## GdTi0.875Ga0.125O3 (Pnma), random alloy
HSE06 results
calculated energy gap: 2.1 eV

## Zn3Se2S (Cc), Li on Zn's site, site 4a at 0 0.08 0
DD-RSH-CAM results
remark: further charges may be stable
trap level Et − Ev (-/+): 0.11 eV
trap depth Ec − Et (-/+): 3.20 eV

## wurtzite CoO (P63mc)
r²SCAN+U results
formation energy: -1.2 eV per atom
experiment: CoO (cubic, Fm-3m): formation enthalpy = -239.3 kJ/mol (298 K)

## Fe8N (I4/mmm), Fe and N on each other's sites, charge: 0
r2SCAN results
remark: ends as another defect, in which an exchanged atom lies far from the site that it was given
site-exchange energy for two neighboring atoms: 7.64 eV

## Cu2Cd0.083Mg0.917SiSe4 (Pmn21), random alloy
HSE06 results
calculated energy gap: 2.0 eV

## CuZn3Zr2(001) surface (Pmm2), Zn termination above Zr and Cu
r2SCAN results
vacuum work function: 4.7 eV

## CoPTi(001) surface (Pnma), Ti termination above P
r2SCAN results
vacuum work function: 3.7 eV

## MgP4(100) surface (P21/c), half a layer of Mg termination above P
r2SCAN results
surface energy per unit area: 0.7 J m-2

## AgCu4Tb(110) surface (F-43m), half a layer of Cu termination above TbCu2Ag
r2SCAN results
vacuum work function: 4.1 eV

## Ca4P8Sr (C2/m), O_P, 8j site at (0.22, 0.35, 0.73), most favorable growth conditions for the defect
r²SCAN with HSE06 band edges results
defect formation energy at the valence band maximum (q = +1): 0.43 eV
defect formation energy at the valence band maximum (q = 0): 1.91 eV
defect formation energy at the valence band maximum (q = -1): 2.77 eV

## AgNSc3(001) surface (I4/mcm), Sc2N termination above ScAg
r2SCAN results
vacuum work function: 3.2 eV

## As4Ca3In2 (Pnnm)
r²SCAN+rVV10 with HSE06 band edges results
p-type Fermi-level pinning energy relative to the valence band maximum: -0.66 eV
depth of the n-type pinning level below EC: -0.33 eV